Calculated properties

r²SCAN+rVV10 predicts that WAsO4 (space group C2/m) has a theoretical energy gap of 0.79 eV.
hybrid DFT (HSE06) predicts that cubic double perovskite MoCaBa2O6 has a theoretical minimum vertical gap between the valence and conduction bands of 3.51 eV.
a learned potential, on a structure that the potential relaxed and DFT didn't gives Ag2SrAs2O7 (space group C2) an equilibrium volume V0 from ML force field relaxation only (no DFT relaxation) of 14.65 A^3/atom, a formation energy from a machine-learning potential on its own relaxed structure without DFT relaxation of -1.587 eV per atom and a machine-learned force field energy above the hull of competing phases (MLFF-optimised geometry, not optimised by DFT) of 31 meV atom⁻¹.
DFT (r2SCAN) gives the (100) surface of ordered Ba0.5Ca0.5B2C2 (space group P2/c) a surface energy of 0.65 J/m2.
DFT (r2SCAN) gives the (041) surface of Al2NiSc (space group Cmcm) (no spin) a surface energy of 1.75 J/m2.
DFT (r2SCAN) predicts that ScInN2 (space group Fd-3m) has a net spin moment of 0.00 μ_B/atom.
DFT (r2SCAN) gives MnSr3O4 (space group Pmmm) a volumetric mass density of 5.20 g cm⁻³, a formation energy with respect to competing phases of 5 meV atom⁻¹, a crystal binding energy relative to isolated atoms of 5.23 eV per atom and a Fermi-level density of states of 0.05 per eV per atom.
r²SCAN+U+rVV10 gives CrNbO5 (space group P21/m) (remark: the magnetic order is undecided) a net spin moment of 0.14 μ_B/atom.
r²SCAN+rVV10 predicts that AlLaAs2 (space group P21/c) has a net spin moment of 0.00 μ_B/atom.
scattering in proportion to the density of states in r²SCAN with spin-orbit coupling gives ZnSnSb2 (space group R3m) (temperature: 300) a Seebeck coefficient α (no doping, 300 K, 1/τ ∝ DOS) of -26 μV/K.
r²SCAN+U gives In3NiO6 (space group P-31m) a net spin moment of 0.00 μ_B/atom.
DFT (r2SCAN) gives the (011) surface of AgNi2Y6 (space group Immm) (no spin) a surface energy of 1.09 J/m2.
DFT (r2SCAN) predicts that Ca3CTe (space group C2/m) has a volumetric mass density of 2.71 g cm⁻³, a formation energy with respect to competing phases of 169 meV atom⁻¹, a crystal binding energy relative to isolated atoms of 3.92 eV per atom and a Fermi-level density of states of 0.36 per eV per atom.
r²SCAN+U gives Mg7VO8 (space group Pmmm) a ΔHf of -2.93 eV per atom.
r²SCAN+rVV10 predicts that La2FeS4 (space group P21/c) has a site magnetic moment (max.) of 3.18 Bohr magnetons, a saturation magnetisation μ_0M_s of 0.00 T and a ferromagnetic stabilization energy relative to the lowest competing magnetic order of -9 meV per magnetic atom.
DFT (r2SCAN) gives ZnMg2Cu2O5 (space group C2/m) a site magnetic moment (max.) of 0.64 Bohr magnetons, a saturation magnetisation μ_0M_s of 0.00 T and a ferromagnetic stabilization energy relative to the lowest competing magnetic order of -7 meV per magnetic atom.